DFT results

Within HSE06 on r2SCAN+rVV10 geometries, GaN in the NaCl (B1) structure containing 12.5% zinc and 12.5% hafnium on the metal sites (unstressed, disorder represented by a single Ga36Zn6Hf6N48 quasirandom cell) (remark: the same calculation in r2SCAN+rVV10 missed its lab check) is found to have an energy relative to the wurtzite phase of 647.1 meV per formula unit.

zinc blende GaN with Sc on 37.5% of the cation sites (stress-free, one quasi-random Ga30Sc18N48 cell) was studied in HSE06 on r2SCAN+rVV10 geometries (remark: not checked against measurements), where its energy relative to the wurtzite phase equals 70.1 meV per formula unit.

nonpolar layered hexagonal AlN in which the layers are held flat, zinc substitutes for 18.8% of the cations and 6.25% of the nitrogen sites are left empty to compensate (unstressed, disorder represented by a single Al39Zn9N45 quasirandom cell) was studied in r2SCAN+rVV10 (remark: not checked against measurements), where its energy relative to the wurtzite phase equals 167.5 meV per formula unit.

Within DFT-r2SCAN, zinc blende AlN doped with 16.7% Lu on the cation sites (unstressed, disorder represented by a single Al40Lu8N48 quasirandom cell) (remark: not checked against measurements) is found to have an energy relative to the wurtzite phase of 76.2 meV per formula unit.